Simulation summary

Compound  Space group  System  Method  Remark  Result
an O vacancy near the interface of HfSiO4 on Si(001)  -  7.1 Å into the amorphous HfSiO4 from interface 1, the upper (001) face of Si against HfSiO4, at a site bonded to 2 Hf + 1 Si  HISS  one site in one model; a nearby site is lower; a lower state of another sort isn't counted; not converged with the cell's size; a lower structure may be missing; the same calculation in HSE06 missed its lab check  transition level above valence band of Si (+2/0) 1.25 eV
amorphous In-Ga oxide (In:Ga = 1:5)  -  O atom (neighbours Ga at 1.82 Å (which has 4 O), Ga at 1.90 Å (4 O), In at 2.14 Å (5 O)), defect-free, quenched sample 8, 1 eV broadening, energy scale calibrated to ZnO's measured peak  r²SCAN with half a core hole  not checked against measurements; a learned potential made the glass  peak cross-section of the O K-edge absorption (1st of 3 peaks) 0.85 Mb; peak cross-section of the O K-edge absorption (2nd of 3 peaks) 1.40 Mb; peak cross-section of the O K-edge absorption (3rd of 3 peaks) 0.44 Mb
ZB gallium(III) arsenide  -  Sn–vacancy defect pair (SnGa–VAs), spin magnetic moments of 0 and 1 μB in charge states +2 and +1, respectively  DFT-r2SCAN  one charge is never the lowest (negative U); this method missed its lab check  transition level above valence band (+2/+1) 0.44 eV; transition level below conduction band (+2/+1) 0.52 eV
MoH2Cp2* → MoH2(Cp)* + (Cp)* on Mo(110) precovered with 11.4 O per nm²  -  slab area 1.75 × 10⁻¹⁴ cm² per cell  r²SCAN+rVV10//rev-vdW-DF2  the same calculation in rev-vdW-DF2 missed its lab check on clean surfaces' barriers; the layer has a lower arrangement that the search missed; the barrier may be far too high, as the path may not begin at the reactant's lowest pose; the saddle has no imaginary mode on a rigid slab; the layer rearranges into a higher form than its reference, and a lower one may exist; the clean surface was searched harder than the layer  energy of the transition state less that on the clean surface, both relative to the gas 2.87 eV
amorphous In-Ga oxide (In:Ga = 2:1)  -  In atom (bonded to 5 O; to 6 O without the defect; 2.28 Å from the defect) at an O vacancy (charge 0; the missing O was bonded to 4 In; nearest metals In at 1.8 Å, In at 2.1 Å, In at 2.3 Å, In at 2.7 Å and Ga at 3.7 Å)  DFT-r2SCAN  such values missed their lab check, which had only other elements; a learned potential made the glass  quadrupole coupling C_Q of ¹¹⁵In 183 MHz; field-gradient asymmetry η 0.72
hexagonal gallium(III) nitride  -  As–Fe defect pair (AsN–FeGa), charge -1, spin 2, about C1 symmetry, nucleus: As with 3 Ga at 2.26 Å and 1 Fe at 2.31 Å, part of the defect, 2.31 Å from the atom with the most spin  DFT-HSE06  -  quadrupole coupling eQVzz/h of ⁷⁵As -38.3 MHz; field-gradient asymmetry η 0.04; net spin on the atom (in its Voronoi cell) 0.053 electrons; net s spin on the atom (in its PAW sphere) 0.012 electrons; net p spin on the atom (in its PAW sphere) 0.011 electrons; net d spin on the atom (in its PAW sphere) 0.004 electrons
gaseous W(CO)(N2)  -  name: carbonyl(dinitrogen)tungsten  G0W0@ωB97X-D3(BJ)//ωB97X-D3(BJ)  not checked against measurements; a ground state's spin is unsure  binding energy of occupied level 1 (counted from the highest, with levels of like energy grouped) 6.3 eV; binding energy of occupied level 2 (counted from the highest, with levels of like energy grouped) 7.4 eV; binding energy of occupied level 3 (counted from the highest, with levels of like energy grouped) 7.4 eV; binding energy of occupied level 4 (counted from the highest, with levels of like energy grouped) 8.0 eV; binding energy of occupied level 5 (counted from the highest, with levels of like energy grouped) 8.2 eV; binding energy of occupied level 6 (counted from the highest, with levels of like energy grouped) 14.2 eV
amorphous In-Ga-O with In:Ga = 1:2  -  O atom (bonded to 1 In and 2 Ga; 2.97 Å from the defect) at an O vacancy holding two H (charge 0; as two H on metals; the missing O was bonded to 2 In and 1 Ga; nearest metals Ga at 1.9 Å, Ga at 2.7 Å, In at 2.9 Å, Ga at 3.2 Å and In at 3.3 Å)  LAK on r²SCAN geometries  such values missed their lab check; a learned potential made the glass  quadrupole coupling C_Q of ¹⁷O 3.82 MHz
diamond cubic Si  Fd-3m  Al on Si's site next to interstitial Cr, net spin 4 μB at charge +1 and 5 μB at charge 0  DFT-r2SCAN  such values missed their lab check  relaxation energy (charge +1, from the geometry of charge 0) 0.05 eV; Huang Rhys factor (charge +1, from the geometry of charge 0) 2.1; effective phonon energy (charge +1, along the +1/0 configuration coordinate) 23 meV; relaxation energy (charge 0, from the geometry of charge +1) 0.05 eV; Huang Rhys factor (charge 0, from the geometry of charge +1) 2.3; effective phonon energy (charge 0, along the +1/0 configuration coordinate) 24 meV
gas-phase ligand-exchange reaction Ga(C2H5)F2 + Zn(C2H5)2 → Ga(C2H5)2F + Zn(C2H5)F  -  -  r²SCAN-D4//ωB97X-D3(BJ)  not checked against measurements  reaction enthalpy at 298 K -12.8 kJ/mol
monoclinic gallium(III) oxide  -  Be–Sn defect pair (BeGa–SnGa), charge +1, spin 1/2, on the Ga site with 4 O at a mean 1.84 Å and the Ga site with 6 O at a mean 2.00 Å, about Cs symmetry, nucleus: O with 1 Be at 1.95 Å and 2 Ga at 2.10 Å, with the most spin  DFT-HSE06  -  isotropic ¹⁷O hyperfine coupling a -51.2 MHz; axial ¹⁷O hyperfine coupling b (A∥ = a + 2b) -133 MHz; quadrupole coupling eQVzz/h of ¹⁷O -14.3 MHz; field-gradient asymmetry η 0.05; net spin on the atom (in its Voronoi cell) 0.917 electrons; net s spin on the atom (in its PAW sphere) 0.013 electrons
HfO2  Pca21  La on Hf's site next to Ta on Hf's site, charge +1, spin 1/2, about C1 symmetry, nucleus: Ta with 7 O at 1.93 to 2.24 Å, part of the defect, 5.1 Å from the atom with the most spin  DFT-HSE06  a lower, rearranged state exists; the electron may be partly the host's own  net spin on the atom (in its Voronoi cell) 0.000 electrons
pristine (111) facet of Ag  -  ordered monolayer of the amine C8H19N (R-NH2 → RNH2*, R = octyl), 3.97 × 10¹⁴ molecules/cm², 2 per cell  rev-vdW-DF2  not every molecule is bonded to the surface  number of gauche bonds in the tails 0 per cell; mean number of bonds to the surface 0.5 per molecule; bond length from the molecule's N to the surface's Ag 2.39 Å
V_Mo at C11b MoSi2(112) surfaces terminated by Si  -  top atoms rearranged into the most stable geometry found in the bulk-terminated surface cell  DFT-r2SCAN  this method missed its lab check on pure metals' adatoms; its lowest form is Si vacancy plus Mo vacancy plus Si adatom; a lower path may exist; a lower form of the defect may exist; may depend on the cell's size; uses lower magnetic states in which it wasn't relaxed; this form of the face wouldn't be stable in equilibrium  migration barrier (across [11-1]) 4.22 eV; saddle-point energy relative to the unreconstructed defect (across [11-1]) 3.77 eV
wurtzite-structure AlN containing 16.7 at.% magnesium and 16.7 at.% silicon relative to total cations  -  (0001) layer, -3% biaxial strain, one quasi-random Al32Mg8Si8N48 structure, lowest polarization-inversion path found with no constraint on the path, 48 formula units  DFT (LDA)  not checked against measurements  switching barrier 91.5 meV per formula unit
RhCp(CO)2 adsorbed on Rh(211) precovered with 7.9 O per nm²  -  slab area 1.78 × 10⁻¹⁴ cm² per cell  rev-vdW-DF2  the layer rearranges into a higher form than its reference, and a lower one may exist; an adsorbate's ring lies on the surface, and has nearly left its metal  longest C-O bond length within the adsorbate 1.18 Å